Computed values

gaseous LaH(NEtMe)2, name: bis(ethylmethylamido)hydridolanthanum by PBE0-D3(BJ)//ωB97X-D3(BJ) (remark: not checked against measurements) => IP_vert 7.05 eV, IP_ad 6.60 eV, vertical EA 0.36 eV, adiabatic electron affinity Eea 0.46 eV, anion VDE 0.63 eV
gaseous SiMe3(CH2tBu), name: trimethyl(neopentyl)silane by CCSD(T)//ωB97X-D3(BJ) (remark: not checked against measurements) => IP_vert 9.84 eV, IP_ad 8.82 eV